Relaxed structures from a DFT study of SiH2(NHtBu)2 adsorbed on bare Cu2O(111)

They can include metastable forms and reference structures, such as a clean host or a free molecule. Learned potentials proposed many of the starting structures, and made any amorphous part.

A slab (C8Cu64H22N2O32Si), relaxed in r2SCAN+rVV10 with the first 48 atoms held:
129
Lattice="11.9648 0 0 -5.9824 10.3618 0 0 0 33" pbc="T T F"
O 3.5 1.739 5
O 9.482 1.739 5
O 0.509 6.92 5
O 6.491 6.92 5
Cu -1.04 2.603 5.627
Cu 4.942 2.603 5.627
Cu -4.031 7.784 5.627
Cu 1.951 7.784 5.627
Cu 3.378 0.077 5.687
Cu 9.361 0.077 5.687
Cu 2.124 2.662 5.716
Cu 8.107 2.662 5.716
Cu 0.387 5.258 5.687
Cu 6.369 5.258 5.687
Cu -0.867 7.843 5.716
Cu 5.116 7.843 5.716
O 0.505 3.472 6.111
O 6.487 3.472 6.111
O -2.486 8.653 6.111
O 3.496 8.653 6.111
Cu -2.011 4.684 6.224
Cu 3.971 4.684 6.224
Cu -5.002 9.865 6.224
Cu 0.98 9.865 6.224
O -0.15 0.395 7.472
O 5.833 0.395 7.472
O -3.141 5.576 7.472
O 2.841 5.576 7.472
Cu 0.05 3.676 7.914
Cu 6.032 3.676 7.914
Cu -2.941 8.857 7.914
Cu 3.041 8.857 7.914
Cu 1.334 1.229 8.211
Cu 4.325 1.218 8.158
Cu 7.316 1.229 8.211
Cu 10.307 1.218 8.158
Cu -1.658 6.41 8.211
Cu 1.334 6.399 8.158
Cu 4.325 6.41 8.211
Cu 7.316 6.399 8.158
Cu 2.772 3.872 8.253
Cu 8.754 3.872 8.253
Cu -0.219 9.053 8.253
Cu 5.763 9.053 8.253
O 2.842 2.11 8.836
O 8.824 2.11 8.836
O -0.149 7.291 8.836
O 5.833 7.291 8.836
O 5.707 3.925 9.733
O 2.698 8.755 9.741
O -3.224 9.088 9.744
O -0.126 3.755 9.768
Cu -1.645 4.691 10.281
Cu 7.244 4.783 10.335
Cu 1.291 9.841 10.284
Cu -1.706 9.968 10.342
Cu -0.243 2.01 10.402
Cu 5.769 2.199 10.412
Cu -3.166 7.357 10.409
Cu 4.168 9.654 10.437
Cu -4.795 9.873 10.356
Cu 2.736 7.059 10.542
Cu 1.341 4.534 10.633
Cu 4.228 4.676 10.586
Cu 5.925 7.271 10.65
Cu 8.715 1.835 10.653
Cu 2.894 2.084 10.663
Cu -0.245 6.995 10.653
O -3.151 5.591 10.932
O 5.814 0.441 10.966
O 11.588 0.276 11.054
O 2.76 5.423 11.469
Cu 8.917 4.383 12.383
Cu -0.068 9.582 12.405
O 8.596 1.467 12.469
O 2.964 2.013 12.5
O -0.399 6.6 12.469
O 6.04 7.269 12.47
Cu 4.287 7.872 12.65
Cu 0.532 0.119 12.727
Cu 1.213 2.55 12.799
Cu 4.54 2.95 12.766
Cu -0.515 4.785 12.831
Cu 6.108 5.419 12.759
Cu 2.488 10.018 12.773
Cu 2.996 0.225 12.933
Cu 10.132 2.36 12.948
Cu 7.29 2.673 12.917
Cu 1.137 7.546 12.87
Cu -1.671 7.844 12.922
Cu -4.391 8.206 12.859
Cu 3.422 5.404 13.246
O 2.672 8.331 13.398
O 5.994 3.756 13.513
O -0.329 3.129 13.551
O -2.919 8.926 13.626
H 5.229 10.025 14.366
H 1.244 5.379 14.632
H 2.372 3.122 14.737
H 6.19 6.437 14.881
H 4.547 4.453 15.051
H 3.483 8.135 15.06
N 3.912 5.252 15.178
H 6.561 9.279 15.302
C 5.678 9.921 15.374
H 2.952 10.356 15.423
H 0.011 0.553 15.705
C 1.512 5.58 15.676
C 2.551 3.306 15.8
Si 5.009 6.542 15.784
H 1.673 6.654 15.795
N 4.146 8.01 15.83
H 3.427 2.725 16.104
C 2.755 4.791 16.063
H 0.664 5.28 16.295
C 4.625 9.313 16.323
H 1.683 2.938 16.35
C 3.421 10.248 16.407
H 9.705 0.879 16.747
H 5.509 6.196 17.135
H 2.675 9.848 17.095
C 3.047 4.998 17.549
H 6.145 8.518 17.667
C 5.253 9.146 17.705
H 3.156 6.056 17.795
H 3.949 4.47 17.858
H 2.209 4.605 18.127
H 5.547 10.119 18.103
H 4.539 8.688 18.392

A slab (C8Cu64H22N2O32Si), relaxed in r2SCAN+rVV10 with the first 48 atoms held:
129
Lattice="11.9648 0 0 -5.9824 10.3618 0 0 0 33" pbc="T T F"
O 3.5 1.739 5
O 9.482 1.739 5
O 0.509 6.92 5
O 6.491 6.92 5
Cu -1.04 2.603 5.627
Cu 4.942 2.603 5.627
Cu -4.031 7.784 5.627
Cu 1.951 7.784 5.627
Cu 3.378 0.077 5.687
Cu 9.361 0.077 5.687
Cu 2.124 2.662 5.716
Cu 8.107 2.662 5.716
Cu 0.387 5.258 5.687
Cu 6.369 5.258 5.687
Cu -0.867 7.843 5.716
Cu 5.116 7.843 5.716
O 0.505 3.472 6.111
O 6.487 3.472 6.111
O -2.486 8.653 6.111
O 3.496 8.653 6.111
Cu -2.011 4.684 6.224
Cu 3.971 4.684 6.224
Cu -5.002 9.865 6.224
Cu 0.98 9.865 6.224
O -0.15 0.395 7.472
O 5.833 0.395 7.472
O -3.141 5.576 7.472
O 2.841 5.576 7.472
Cu 0.05 3.676 7.914
Cu 6.032 3.676 7.914
Cu -2.941 8.857 7.914
Cu 3.041 8.857 7.914
Cu 1.334 1.229 8.211
Cu 4.325 1.218 8.158
Cu 7.316 1.229 8.211
Cu 10.307 1.218 8.158
Cu -1.658 6.41 8.211
Cu 1.334 6.399 8.158
Cu 4.325 6.41 8.211
Cu 7.316 6.399 8.158
Cu 2.772 3.872 8.253
Cu 8.754 3.872 8.253
Cu -0.219 9.053 8.253
Cu 5.763 9.053 8.253
O 2.842 2.11 8.836
O 8.824 2.11 8.836
O -0.149 7.291 8.836
O 5.833 7.291 8.836
O 5.781 3.936 9.744
O 2.815 9.141 9.747
O -0.289 3.628 9.755
O -3.263 8.859 9.753
Cu 1.187 4.634 10.289
Cu 4.242 4.796 10.327
Cu -1.772 9.832 10.304
Cu 1.282 9.996 10.349
Cu 5.75 2.204 10.39
Cu 2.761 7.398 10.379
Cu 7.306 4.671 10.524
Cu -3.175 7.12 10.463
Cu -4.718 9.741 10.54
Cu -0.209 1.931 10.576
Cu 2.839 1.872 10.648
Cu -1.724 4.519 10.571
Cu -0.134 7.05 10.648
Cu 5.663 7.214 10.635
Cu 4.322 9.878 10.572
Cu 8.719 2.094 10.666
O 5.682 0.443 10.911
O 2.664 5.624 10.874
O 8.802 5.45 11.323
O 11.811 0.24 11.412
Cu 2.756 4.576 12.45
O 5.552 7.142 12.445
Cu 7.344 7.928 12.417
O 2.923 1.599 12.468
O 8.587 2.104 12.505
O -0.027 6.811 12.473
Cu -0.236 9.826 12.522
Cu 10.306 2.772 12.699
Cu 4.004 8.128 12.731
Cu 8.468 0.292 12.835
Cu 0.107 5.003 12.794
Cu 5.407 5.309 12.781
Cu -2.927 10.171 12.821
Cu 1.406 2.566 12.856
Cu 7.036 3.029 12.867
Cu -1.542 7.772 12.863
Cu 1.294 7.989 12.929
Cu 4.253 2.737 12.984
Cu 8.002 5.589 13.056
Cu 5.959 9.843 13.146
O -0.103 3.337 13.443
O -3.105 8.48 13.426
O 2.633 9.001 13.545
O 5.569 3.731 13.666
H 9.299 4.204 14.559
H 11.124 1.13 14.675
H -3.512 7.17 14.665
H 5.047 6.721 14.8
H -1.647 5.607 14.938
N 7.773 6.431 14.916
H -4.563 9.287 14.914
N 6.397 9.082 14.991
H 0.827 1.372 15.225
C -2.349 4.882 15.363
Si 6.273 7.31 15.362
C -0.17 1.047 15.538
H 3.797 9.508 15.489
H 7.006 3.972 15.618
C 8.415 5.572 15.997
H -1.807 4.285 16.1
C 5.829 9.991 16.085
H -0.525 1.748 16.297
C 4.403 9.551 16.398
C 7.41 4.529 16.468
H -2.36 7.21 16.777
H 6.157 7.201 16.83
H 4.37 8.574 16.886
H 6.574 4.982 17.006
H 7.899 3.829 17.147
C -3.054 6.45 17.147
H -4.22 10.255 17.07
H 3.947 10.269 17.081
C -5.24 9.954 17.324
H -3.873 6.948 17.666
H 6.756 8.968 17.784
H -2.522 5.837 17.877
H 0.364 0.296 18.068

A slab (C8Cu64H22N2O32Si), relaxed in r2SCAN+rVV10 with the first 48 atoms held:
129
Lattice="11.9648 0 0 -5.9824 10.3618 0 0 0 33" pbc="T T F"
O 3.5 1.739 5
O 9.482 1.739 5
O 0.509 6.92 5
O 6.491 6.92 5
Cu -1.04 2.603 5.627
Cu 4.942 2.603 5.627
Cu -4.031 7.784 5.627
Cu 1.951 7.784 5.627
Cu 3.378 0.077 5.687
Cu 9.361 0.077 5.687
Cu 2.124 2.662 5.716
Cu 8.107 2.662 5.716
Cu 0.387 5.258 5.687
Cu 6.369 5.258 5.687
Cu -0.867 7.843 5.716
Cu 5.116 7.843 5.716
O 0.505 3.472 6.111
O 6.487 3.472 6.111
O -2.486 8.653 6.111
O 3.496 8.653 6.111
Cu -2.011 4.684 6.224
Cu 3.971 4.684 6.224
Cu -5.002 9.865 6.224
Cu 0.98 9.865 6.224
O -0.15 0.395 7.472
O 5.833 0.395 7.472
O -3.141 5.576 7.472
O 2.841 5.576 7.472
Cu 0.05 3.676 7.914
Cu 6.032 3.676 7.914
Cu -2.941 8.857 7.914
Cu 3.041 8.857 7.914
Cu 1.334 1.229 8.211
Cu 4.325 1.218 8.158
Cu 7.316 1.229 8.211
Cu 10.307 1.218 8.158
Cu -1.658 6.41 8.211
Cu 1.334 6.399 8.158
Cu 4.325 6.41 8.211
Cu 7.316 6.399 8.158
Cu 2.772 3.872 8.253
Cu 8.754 3.872 8.253
Cu -0.219 9.053 8.253
Cu 5.763 9.053 8.253
O 2.842 2.11 8.836
O 8.824 2.11 8.836
O -0.149 7.291 8.836
O 5.833 7.291 8.836
O -0.331 3.651 9.742
O 5.77 3.99 9.735
O -3.211 9.036 9.748
O 2.832 8.993 9.767
Cu 4.178 4.716 10.349
Cu 1.321 9.927 10.306
Cu -1.711 9.959 10.342
Cu 5.8 2.26 10.401
Cu 1.151 4.532 10.419
Cu 7.287 4.79 10.442
Cu 2.724 7.246 10.384
Cu -0.268 1.959 10.508
Cu -1.748 4.598 10.48
Cu -3.156 7.326 10.472
Cu 4.315 9.818 10.539
Cu -4.669 9.879 10.539
Cu 8.607 1.964 10.633
Cu 2.977 2.124 10.662
Cu -0.117 7.125 10.659
Cu 5.916 7.412 10.66
O 5.796 0.49 10.914
O 2.608 5.495 10.998
O -3.16 5.597 11.156
O 11.775 0.288 11.318
O 8.368 1.833 12.437
O 3.133 2.179 12.496
O -0.046 6.922 12.493
O 6.01 7.585 12.493
Cu 0.048 9.88 12.521
Cu 9.98 2.797 12.61
Cu 3.579 5.843 12.579
Cu 1.427 2.827 12.697
Cu -0.247 5.125 12.74
Cu 3.252 0.351 12.798
Cu 7.108 3.101 12.836
Cu -4.299 8.322 12.813
Cu 8.496 0.055 12.895
Cu 4.482 3.366 12.914
Cu -1.458 8.021 12.896
Cu 8.876 5.247 12.989
Cu 5.947 5.832 13.008
Cu 1.435 7.897 13.009
Cu 4.322 8.18 12.953
Cu -0.295 0.554 13.156
O -0.257 3.367 13.293
O -2.794 9.041 13.497
O 5.915 4.176 13.672
O 2.813 8.823 13.701
H 9.876 2.753 14.572
H 8.604 4.527 14.6
H -2.403 6.132 14.756
H 2.03 0.174 15.014
N -0.564 1.033 15.012
Si -0.582 2.925 14.968
H 6.241 8.763 14.979
H 10.417 0.772 15.111
C -3.055 5.39 15.248
H 0.878 3.027 15.348
H 7.986 5.887 15.551
H 4.722 8.971 15.87
C 5.802 9.14 15.91
C 1.661 0.448 16.005
C 0.152 0.258 16.091
N -1.016 4.197 16.07
H 1.959 1.472 16.219
H 8.56 2.903 16.416
C -2.305 4.775 16.458
H -0.244 4.606 16.577
H 6.214 8.555 16.736
H -3.835 10.148 16.726
H -1.41 6.678 16.988
C 8.754 3.724 17.109
C -0.37 0.737 17.447
H 7.795 4.157 17.405
C -2.038 5.91 17.445
H 10.514 0.586 17.524
H -0.162 1.8 17.589
H -2.972 6.376 17.765
H 9.244 3.317 17.996
H 0.11 0.184 18.257
H -1.529 5.524 18.332

A slab (C8Cu64H22N2O32Si), relaxed in r2SCAN+rVV10 with the first 48 atoms held:
129
Lattice="11.9648 0 0 -5.9824 10.3618 0 0 0 33" pbc="T T F"
O 3.5 1.739 5
O 9.482 1.739 5
O 0.509 6.92 5
O 6.491 6.92 5
Cu -1.04 2.603 5.627
Cu 4.942 2.603 5.627
Cu -4.031 7.784 5.627
Cu 1.951 7.784 5.627
Cu 3.378 0.077 5.687
Cu 9.361 0.077 5.687
Cu 2.124 2.662 5.716
Cu 8.107 2.662 5.716
Cu 0.387 5.258 5.687
Cu 6.369 5.258 5.687
Cu -0.867 7.843 5.716
Cu 5.116 7.843 5.716
O 0.505 3.472 6.111
O 6.487 3.472 6.111
O -2.486 8.653 6.111
O 3.496 8.653 6.111
Cu -2.011 4.684 6.224
Cu 3.971 4.684 6.224
Cu -5.002 9.865 6.224
Cu 0.98 9.865 6.224
O -0.15 0.395 7.472
O 5.833 0.395 7.472
O -3.141 5.576 7.472
O 2.841 5.576 7.472
Cu 0.05 3.676 7.914
Cu 6.032 3.676 7.914
Cu -2.941 8.857 7.914
Cu 3.041 8.857 7.914
Cu 1.334 1.229 8.211
Cu 4.325 1.218 8.158
Cu 7.316 1.229 8.211
Cu 10.307 1.218 8.158
Cu -1.658 6.41 8.211
Cu 1.334 6.399 8.158
Cu 4.325 6.41 8.211
Cu 7.316 6.399 8.158
Cu 2.772 3.872 8.253
Cu 8.754 3.872 8.253
Cu -0.219 9.053 8.253
Cu 5.763 9.053 8.253
O 2.842 2.11 8.836
O 8.824 2.11 8.836
O -0.149 7.291 8.836
O 5.833 7.291 8.836
O -0.257 3.915 9.743
O 2.66 8.944 9.737
O -3.209 9.163 9.731
O 5.806 3.57 9.765
Cu 7.225 4.648 10.301
Cu 1.346 4.672 10.303
Cu 4.171 9.889 10.279
Cu -0.282 2.197 10.43
Cu 4.349 4.483 10.449
Cu -1.762 4.803 10.366
Cu 2.805 7.202 10.366
Cu -3.255 7.424 10.373
Cu -4.736 10.014 10.355
Cu 5.794 1.894 10.594
Cu 8.835 1.907 10.646
Cu 5.744 6.989 10.646
Cu 1.205 9.766 10.561
Cu -1.722 9.886 10.612
Cu 2.721 2.131 10.668
Cu -0.378 7.311 10.659
O 8.663 5.67 10.934
O 11.643 0.437 10.966
O 2.897 5.466 11.013
O 5.777 0.228 11.458
O 8.955 1.64 12.455
O 2.544 2.213 12.505
Cu 8.539 4.644 12.514
O 5.71 6.665 12.472
O -0.604 7.34 12.497
Cu 5.429 9.664 12.462
Cu 1.83 5.583 12.57
Cu 2.358 0.381 12.719
Cu -2.202 8.23 12.74
Cu 2.886 10.165 12.733
Cu 4.27 2.79 12.825
Cu 7.021 7.895 12.841
Cu 7.399 2.551 12.915
Cu 10.236 2.89 12.882
Cu 1.037 3.2 12.898
Cu 5.955 4.895 12.916
Cu 4.173 7.606 12.873
Cu 1.117 7.928 12.852
Cu -0.546 5.568 12.983
Cu 6.137 0.274 13.306
O -3.688 9.052 13.369
O 2.719 8.493 13.476
O 5.857 3.227 13.601
O -0.454 3.904 13.649
H 5.19 10.187 14.456
H 3.715 0.006 14.767
H -0.621 8.456 14.813
H 8.292 2.209 14.938
H 5.792 1.565 15.157
H 2.763 9.414 15.163
N 6.255 0.65 15.255
H 10.979 1.393 15.268
C 11.232 0.342 15.434
H 4.571 8.04 15.629
C 3.925 0.159 15.828
H 0.306 0.277 15.766
C -0.35 8.688 15.848
Si 7.889 1.105 15.858
N 2.893 10.082 15.927
H 0.701 8.438 16
H 3.719 1.205 16.079
C -0.618 10.154 16.154
H -2.749 9.888 16.387
C 4.286 10.034 16.422
H -0.955 8.054 16.5
C 4.664 8.563 16.585
H 5.696 8.465 16.926
H 7.777 1.73 17.195
H 4.004 8.078 17.306
C 5.627 0.06 17.636
H 10.16 1.454 17.676
C 10.364 0.385 17.77
H 5.496 1.115 17.884
H 0.648 10.113 17.933
H 11.37 0.275 18.177
H -1.07 9.844 18.225
H 3.669 10.321 18.479

A slab (C8Cu64H22N2O32Si), relaxed in r2SCAN+rVV10 with the first 48 atoms held:
129
Lattice="11.9648 0 0 -5.9824 10.3618 0 0 0 33" pbc="T T F"
O 3.5 1.739 5
O 9.482 1.739 5
O 0.509 6.92 5
O 6.491 6.92 5
Cu -1.04 2.603 5.627
Cu 4.942 2.603 5.627
Cu -4.031 7.784 5.627
Cu 1.951 7.784 5.627
Cu 3.378 0.077 5.687
Cu 9.361 0.077 5.687
Cu 2.124 2.662 5.716
Cu 8.107 2.662 5.716
Cu 0.387 5.258 5.687
Cu 6.369 5.258 5.687
Cu -0.867 7.843 5.716
Cu 5.116 7.843 5.716
O 0.505 3.472 6.111
O 6.487 3.472 6.111
O -2.486 8.653 6.111
O 3.496 8.653 6.111
Cu -2.011 4.684 6.224
Cu 3.971 4.684 6.224
Cu -5.002 9.865 6.224
Cu 0.98 9.865 6.224
O -0.15 0.395 7.472
O 5.833 0.395 7.472
O -3.141 5.576 7.472
O 2.841 5.576 7.472
Cu 0.05 3.676 7.914
Cu 6.032 3.676 7.914
Cu -2.941 8.857 7.914
Cu 3.041 8.857 7.914
Cu 1.334 1.229 8.211
Cu 4.325 1.218 8.158
Cu 7.316 1.229 8.211
Cu 10.307 1.218 8.158
Cu -1.658 6.41 8.211
Cu 1.334 6.399 8.158
Cu 4.325 6.41 8.211
Cu 7.316 6.399 8.158
Cu 2.772 3.872 8.253
Cu 8.754 3.872 8.253
Cu -0.219 9.053 8.253
Cu 5.763 9.053 8.253
O 2.842 2.11 8.836
O 8.824 2.11 8.836
O -0.149 7.291 8.836
O 5.833 7.291 8.836
O 5.716 3.941 9.727
O -0.443 3.952 9.669
O 2.806 8.997 9.747
O -3.164 8.914 9.756
Cu -0.299 2.183 10.249
Cu 5.799 2.166 10.277
Cu 4.34 9.87 10.32
Cu 1.113 4.726 10.363
Cu 4.188 4.763 10.396
Cu -4.628 9.847 10.4
Cu -1.669 9.827 10.37
Cu 1.319 9.87 10.395
Cu -1.925 4.795 10.473
Cu 2.712 7.286 10.47
Cu 7.137 4.795 10.603
Cu -3.242 7.253 10.598
Cu 2.567 2.081 10.665
Cu 8.565 2.305 10.661
Cu -0.171 7.277 10.676
Cu 5.748 7.392 10.665
O -0.138 0.442 10.894
O 5.805 0.415 10.936
O 2.64 5.532 11.072
O 8.622 5.583 11.426
Cu 10.899 0.97 12.458
Cu 4.967 1.127 12.46
O 2.199 2.136 12.493
O 8.335 2.533 12.503
Cu 0.528 3.067 12.532
Cu -0.425 5.248 12.523
O -0.134 7.175 12.527
O 5.635 7.547 12.496
Cu -1.844 3.288 12.58
Cu 5.351 5.694 12.614
Cu 1.321 8.335 12.642
Cu -1.677 8.181 12.745
Cu -4.664 8.353 12.695
Cu 4.149 8.618 12.746
Cu 2.647 0.384 12.834
Cu 6.603 3.151 12.779
Cu 2.053 5.1 12.831
Cu 8.528 0.747 12.865
Cu 3.713 3.095 12.904
Cu -2.843 5.662 13.246
O 5.146 4.053 13.397
O -3.128 9.045 13.392
O 2.626 9.385 13.351
H 2.495 6.494 14.14
H 6.831 5.907 14.269
H -0.73 3.502 14.598
H 2.081 4.767 14.707
H 0.025 6.958 14.725
C 2.451 5.782 14.991
H 7.102 7.472 15.068
H 7.817 3.788 15.221
N -2.603 5.987 15.195
C 6.939 6.404 15.24
H -2.461 7.002 15.152
H 3.477 5.654 15.339
O -0.927 3.704 15.535
H 1.877 8.425 15.488
N 0.123 6.377 15.552
H 5.999 6.278 15.779
Si -1.115 5.27 15.932
C 8.087 5.785 16.014
C 1.502 6.359 16.058
C 7.853 4.291 16.193
C 1.937 7.791 16.377
H 6.896 4.129 16.691
H 2.972 7.811 16.728
H 8.635 3.818 16.79
H 1.296 4.461 17.114
H -3.539 7.566 17.209
H 1.295 8.209 17.154
C 1.596 5.493 17.312
H -1.292 5.185 17.388
C 8.19 6.509 17.359
H 2.626 5.481 17.668
H 7.226 6.454 17.867
H -3.025 6.073 18.015
H 0.965 5.893 18.107

The free adsorbate (C8H22N2Si), relaxed in r2SCAN+rVV10:
33
C8H22N2Si
Si 1.28 -0.575 -0.417
H 2.344 -0.7 -1.458
H 1.919 -0.725 0.912
C 1.569 2.107 1.436
C 0.864 2.25 0.089
C 1.811 2.914 -0.918
C -0.385 3.113 0.262
N 0.433 0.927 -0.389
H 1.803 3.095 1.837
H 0.931 1.583 2.15
H 2.504 1.553 1.344
H 1.32 3.027 -1.888
H 2.122 3.905 -0.577
H 2.705 2.304 -1.062
H -0.123 4.117 0.601
H -1.06 2.661 0.991
H -0.921 3.208 -0.687
H -0.211 1.023 -1.166
C -1.209 -3.768 -0.362
C -1.031 -2.267 -0.142
C -0.916 -1.977 1.353
C -2.239 -1.516 -0.717
N 0.206 -1.845 -0.812
H -1.276 -3.994 -1.43
H -0.361 -4.317 0.051
H -2.124 -4.126 0.112
H -0.07 -2.513 1.786
H -0.779 -0.908 1.532
H -1.827 -2.29 1.866
H -2.313 -1.683 -1.794
H -2.134 -0.444 -0.539
H -3.17 -1.852 -0.255
H 0.339 -2.289 -1.707

A slab (C8Cu64H22N2O32Si), relaxed in r2SCAN+rVV10 with the first 48 atoms held:
129
Lattice="11.9648 0 0 -5.9824 10.3618 0 0 0 33" pbc="T T F"
O 3.5 1.739 5
O 9.482 1.739 5
O 0.509 6.92 5
O 6.491 6.92 5
Cu -1.04 2.603 5.627
Cu 4.942 2.603 5.627
Cu -4.031 7.784 5.627
Cu 1.951 7.784 5.627
Cu 3.378 0.077 5.687
Cu 9.361 0.077 5.687
Cu 2.124 2.662 5.716
Cu 8.107 2.662 5.716
Cu 0.387 5.258 5.687
Cu 6.369 5.258 5.687
Cu -0.867 7.843 5.716
Cu 5.116 7.843 5.716
O 0.505 3.472 6.111
O 6.487 3.472 6.111
O -2.486 8.653 6.111
O 3.496 8.653 6.111
Cu -2.011 4.684 6.224
Cu 3.971 4.684 6.224
Cu -5.002 9.865 6.224
Cu 0.98 9.865 6.224
O -0.15 0.395 7.472
O 5.833 0.395 7.472
O -3.141 5.576 7.472
O 2.841 5.576 7.472
Cu 0.05 3.676 7.914
Cu 6.032 3.676 7.914
Cu -2.941 8.857 7.914
Cu 3.041 8.857 7.914
Cu 1.334 1.229 8.211
Cu 4.325 1.218 8.158
Cu 7.316 1.229 8.211
Cu 10.307 1.218 8.158
Cu -1.658 6.41 8.211
Cu 1.334 6.399 8.158
Cu 4.325 6.41 8.211
Cu 7.316 6.399 8.158
Cu 2.772 3.872 8.253
Cu 8.754 3.872 8.253
Cu -0.219 9.053 8.253
Cu 5.763 9.053 8.253
O 2.842 2.11 8.836
O 8.824 2.11 8.836
O -0.149 7.291 8.836
O 5.833 7.291 8.836
O -0.303 3.796 9.743
O 2.65 8.998 9.732
O -3.041 9.202 9.743
O 5.867 3.776 9.771
Cu 4.314 4.648 10.292
Cu -1.754 4.791 10.345
Cu 2.689 7.245 10.348
Cu -4.671 9.901 10.295
Cu -0.297 2.047 10.354
Cu 1.225 4.62 10.398
Cu 7.319 4.763 10.393
Cu -3.077 7.483 10.446
Cu 4.173 9.821 10.402
Cu -1.547 10.016 10.535
Cu 5.926 2.122 10.65
Cu -0.133 7.151 10.647
Cu 1.264 9.912 10.583
Cu 8.827 1.999 10.662
Cu 3.013 2.279 10.661
Cu 5.976 7.462 10.66
O 2.766 5.48 10.93
O 11.699 0.297 10.967
O -3.21 5.744 11.047
O 5.865 0.443 11.47
Cu 0.8 0.796 12.445
Cu 3.816 5.973 12.422
O 8.902 1.94 12.5
O 3.233 2.575 12.485
O -0.098 7.021 12.466
O 6.193 7.713 12.484
Cu -1.495 8.242 12.639
Cu -2.643 4.978 12.702
Cu 8.873 0.111 12.782
Cu 7.559 3.189 12.788
Cu 4.753 3.576 12.836
Cu 1.537 7.884 12.772
Cu -4.265 8.727 12.775
Cu 3.18 0.768 12.865
Cu -1.501 2.805 12.943
Cu 1.521 3.054 12.939
Cu -0.146 5.226 12.858
Cu 6.189 5.931 12.943
Cu 4.497 8.238 12.938
Cu 0.196 10.222 13.248
O -2.705 9.407 13.388
O 6.289 4.241 13.536
O 2.912 8.817 13.537
O -0.041 3.596 13.639
H -2.946 6.351 14.339
H 5.015 1.714 14.651
H 7.526 1.929 14.73
H 0.678 7.3 14.881
H -2.157 8.78 15.051
H 1.556 9.727 15.073
N 0.543 9.865 15.183
H -1.632 5.547 15.252
C -2.626 5.996 15.338
H -4.351 8.149 15.442
C 4.993 1.379 15.695
H 8.634 5.226 15.662
H 4.163 0.681 15.819
C 7.475 1.683 15.795
N -1.719 8.265 15.821
Si -0.016 8.263 15.782
C 6.319 0.731 16.069
H 8.431 1.242 16.089
H 4.812 2.257 16.318
H 7.337 2.616 16.343
C -2.607 7.196 16.307
C -4.016 7.777 16.416
H 7.24 7.017 16.75
H 0.53 8.005 17.135
H -4.03 8.61 17.12
C 6.309 0.374 17.555
H -1.149 6.245 17.617
C -2.135 6.71 17.675
H -0.519 10.094 17.81
H 1.249 10.235 17.854
H 6.218 1.293 18.135
H -2.83 5.966 18.069
H -2.082 7.544 18.377

A slab (C8Cu64H22N2O32Si), relaxed in r2SCAN+rVV10 with the first 48 atoms held:
129
Lattice="11.9648 0 0 -5.9824 10.3618 0 0 0 33" pbc="T T F"
O 3.5 1.739 5
O 9.482 1.739 5
O 0.509 6.92 5
O 6.491 6.92 5
Cu -1.04 2.603 5.627
Cu 4.942 2.603 5.627
Cu -4.031 7.784 5.627
Cu 1.951 7.784 5.627
Cu 3.378 0.077 5.687
Cu 9.361 0.077 5.687
Cu 2.124 2.662 5.716
Cu 8.107 2.662 5.716
Cu 0.387 5.258 5.687
Cu 6.369 5.258 5.687
Cu -0.867 7.843 5.716
Cu 5.116 7.843 5.716
O 0.505 3.472 6.111
O 6.487 3.472 6.111
O -2.486 8.653 6.111
O 3.496 8.653 6.111
Cu -2.011 4.684 6.224
Cu 3.971 4.684 6.224
Cu -5.002 9.865 6.224
Cu 0.98 9.865 6.224
O -0.15 0.395 7.472
O 5.833 0.395 7.472
O -3.141 5.576 7.472
O 2.841 5.576 7.472
Cu 0.05 3.676 7.914
Cu 6.032 3.676 7.914
Cu -2.941 8.857 7.914
Cu 3.041 8.857 7.914
Cu 1.334 1.229 8.211
Cu 4.325 1.218 8.158
Cu 7.316 1.229 8.211
Cu 10.307 1.218 8.158
Cu -1.658 6.41 8.211
Cu 1.334 6.399 8.158
Cu 4.325 6.41 8.211
Cu 7.316 6.399 8.158
Cu 2.772 3.872 8.253
Cu 8.754 3.872 8.253
Cu -0.219 9.053 8.253
Cu 5.763 9.053 8.253
O 2.842 2.11 8.836
O 8.824 2.11 8.836
O -0.149 7.291 8.836
O 5.833 7.291 8.836
O -0.311 3.582 9.744
O 5.764 3.905 9.747
O -3.25 9.119 9.728
O 2.862 8.968 9.766
Cu -1.715 4.663 10.299
Cu 4.177 4.692 10.31
Cu 1.344 9.911 10.277
Cu -1.722 9.984 10.341
Cu 5.814 2.183 10.432
Cu 1.161 4.485 10.424
Cu 7.275 4.788 10.359
Cu 2.737 7.216 10.375
Cu -3.192 7.39 10.403
Cu -0.256 1.907 10.578
Cu -0.222 6.988 10.649
Cu 4.334 9.747 10.623
Cu -4.73 9.888 10.562
Cu 8.751 1.847 10.658
Cu 2.895 2.173 10.651
Cu 5.904 7.293 10.669
O 5.814 0.423 10.971
O 2.609 5.473 10.999
O -3.162 5.639 10.98
O 11.749 0.251 11.457
Cu 0.069 9.562 12.397
O 8.596 1.493 12.477
O 2.979 2.26 12.473
Cu 8.949 4.484 12.468
O -0.319 6.634 12.471
O 5.997 7.27 12.515
Cu 3.603 5.453 12.615
Cu 2.997 0.408 12.651
Cu -4.411 8.236 12.739
Cu 1.24 2.84 12.797
Cu 4.261 7.812 12.847
Cu -1.635 7.881 12.769
Cu 2.53 10.028 12.798
Cu 7.305 2.737 12.899
Cu 4.529 3.162 12.883
Cu -0.497 4.864 12.93
Cu 1.223 7.525 12.941
Cu 10.111 2.433 12.962
Cu 6.016 5.484 12.966
Cu 0.33 0.378 13.271
O -2.891 9.057 13.287
O 2.688 8.372 13.533
O -0.362 3.204 13.623
O 6.051 3.807 13.619
H 5.391 0.043 14.384
H 3.967 10.313 14.686
H 5.771 8.533 14.784
H 2.357 2.474 14.922
H -2.969 9.738 15.021
H -0.07 1.665 15.126
N 0.446 0.778 15.227
H 5.234 1.617 15.188
C 5.463 0.56 15.356
H -1.235 8.276 15.584
H 6.498 0.48 15.699
C 10.113 0.122 15.755
Si 2.054 1.323 15.822
C 5.966 8.783 15.832
N -2.881 10.346 15.843
H 9.821 1.151 15.989
H -4.941 8.607 16.037
C 5.587 10.229 16.115
H 3.472 9.801 16.294
C -1.497 10.284 16.352
H 5.37 8.111 16.453
C -1.141 8.809 16.536
H -0.113 8.697 16.884
H 1.934 1.902 17.18
H -1.813 8.341 17.258
C 11.777 0.168 17.599
H 4.387 1.721 17.578
C 4.581 0.651 17.689
H -0.389 1.216 17.829
H -5.156 10.289 17.922
H 5.584 0.538 18.104
H 5.105 9.916 18.181
H 3.862 0.243 18.402
